[LAK on r2SCAN geometries] amorphous InGaZnO4 generated with a cooling rate of 3 K/ps, O atom (bonded to 1 In, 2 Ga and 1 Zn; 2.99 Å from the defect) at an O vacancy holding one H (charge -1; as H on metal; the missing O was bonded to 3 In; nearest metals In at 1.9 Å, In at 1.9 Å, In at 2.0 Å, Zn at 2.9 Å and Ga at 3.5 Å) (remark: such values missed their lab check; a learned potential made the glass; metals trap two of the electrons, and in HSE06 such forms are almost never as stable as charge +1; includes a lasting rearrangement of the glass): ¹⁷O quadrupole coupling constant (C_Q) = -2.06 MHz